compound & symmetry & case & method & remark & result \\
\hline
substitutional Cl at the O site in a-InGaZnO with In:Ga:Zn = 1:4:1 & - & charge -1, as a chloride ion, with two electrons trapped near it, with Cl bonded to Ga at 2.32 Å, In at 2.64 Å & r²SCAN & a learned potential made the glass & highest harmonic frequency from a partial Hessian of the defect atoms only 274 cm-1; Bader charge of that Cl -0.67 e \\
bare Ge(100), with buckled dimers (p(2×2)) & - & O atom (bonded to Mo, and to Ge of the surface) of intact adsorbed MoO2Cl2, coverage 0.78 per nm² & r2SCAN+rVV10 & - & bonded O–Mo distance 1.78 Å; adsorbate–substrate bond distance d(O–Ge) 1.99 Å; height z (z = 0 at the top heavy atom of the adsorbate-free surface) 1.1 Å \\
SiClF₃(ads) → SiClF₂(ads) + F(ads) on Si-terminated PtSi(011) (axes b < a < c) & - & - & r2SCAN+rVV10//rev-vdW-DF2 & the same calculation in rev-vdW-DF2 missed its lab check & activation barrier relative to the adsorbed reactant 0.94 eV; transition-state energy referenced to the vapor-phase reactant 0.61 eV \\
the third transition state in the aqueous cleavage of the Si-N bond of SiCl(OH)2-NHSiH3 (a cluster model of nitride with leftover Cl) by water (helped by H3PO4) & - & 3 further explicit waters, etchant at 1 mol/L, associative path; at this point: Si-N breaks & ωB97M-V/SMD//B3LYP-D4 & - & Si-N Wiberg bond order (bond to the leaving group) 0.10; intrinsic atomic orbital partial charge on the central silicon atom 1.77 e; IAO-derived partial atomic charge on the N being displaced -1.00 e \\
reactant complex of the gas-phase oxygen transfer Ir(MeCp) + N2O → IrO(MeCp) + N2 & - & S = 1 & PBE0-D3(BJ)//ωB97X-D3(BJ) & not checked against measurements; strong spin-orbit coupling is left out & relative enthalpy ΔH at 298 K (isolated reactants taken as zero) -143.3 kJ/mol \\
adsorbed cyclo-CH₂CH₂CH₂CH₂CH₂CH₂CH₂CH₂ on the (111) surface of rhodium & - & - & detailed balance with unit sticking on rev-vdW-DF2 & this method missed its lab check on binding energies & log10(k_des/s⁻¹) at 200 °C 7.4; log10(k_des/s⁻¹) at 300 °C 8.9; log10(k_des/s⁻¹) at 400 °C 10.0 \\
α-quartz SiO2 & P3221 & B on Si's site next to Ge on Si's site, charge 0, spin 1/2, about C1 symmetry, nucleus: Si with 4 O at 1.61 to 1.62 Å, 3.92 Å from the atom with the most spin & PBEsol on HSE06 geometries & the isotropic part lacks core polarization & isotropic hyperfine constant a(²⁹Si) 1.92 MHz; axial spin-dipolar term b of the ²⁹Si A-tensor (A∥ = a_iso + 2b) -0.26 MHz \\
sphalerite-type ZnO with Be occupying 33.3% of the cation sublattice & - & unstressed, disorder represented by a single Zn₃₂Be₁₆O₄₈ quasirandom cell & r2SCAN+rVV10 & - & effective coordination number of zinc 4.0; d_mean(Zn), bond length 1.953 Å; effective coordination number of beryllium 4.0; d_mean(Be), bond length 1.684 Å; effective coordination number of oxygen 3.4; d_mean(O), bond length 1.811 Å \\
amorphous In-Ga oxide (In:Ga = 3:1) & - & O atom (neighbours In at 2.00 Å (which has 5 O), In at 2.07 Å (5 O), In at 2.10 Å (6 O)), defect-free, quenched sample 2, 1 eV broadening, energy scale calibrated to ZnO's measured peak & LAK with a full core hole on r2SCAN geometries & not checked against measurements; a learned potential made the glass & O K-edge absorption cross section at the 1st of 2 peaks 1.05 Mb; O K-edge XANES peak height (absolute cross section, 2nd of 2 peaks) 0.87 Mb \\
adsorbed H₂S on clean IrO₂(110) & - & coverage 0.83 per nm², reacted: split into SH (on Ir) and H (on O), 1 S-H bond opened & rev-vdW-DF2 & the same calculation in r2SCAN+rVV10 missed its lab check; the thin slab distorts; other products may be lower & adsorption energy with surface reaction, referenced to the gas-phase molecule (exothermic negative) -2.70 eV \\
3-layer stack of WSi2N4 in AbBcBbA BcCaCcB CaAbAaC stacking & - & stacking order: bottom → top, anions: uppercase & LDA & not checked against measurements; the LDA lacks long-range dispersion & binding energy per interface between layers 9.75 meV Å⁻² \\
AlIr & Pm3̄m & isolated [100] nanowire with a diameter of 0.48 nm, made, wire stoichiometry Al₂Ir₂, 4 atoms in the 1D unit cell & r²SCAN & not checked against measurements; magnetic here, unlike the bulk, perhaps spuriously & E − E_bulk per atom at 0 K 1.933 eV per atom; excess energy per unit nominal surface area at 0 K 2.76 J m-2 \\